DFT results

r2SCAN+rVV10 gives dichlorobis(cyclopentadienyl)hafnium adsorbed on a full inhibitor layer of aniline (bound by aniline → C6H6N* + ½ H2; 2.7 per nm²), less one molecule per cell, on clean (110) facet of W (1.48 nm² cell) a shortest distance from the molecule's C to the surface's W of 2.18 Å, a height of the precursor's Hf above the undisturbed layer's top heavy atom of 1.9 Å and a net Bader charge of the adsorbed molecule of -1.29 e.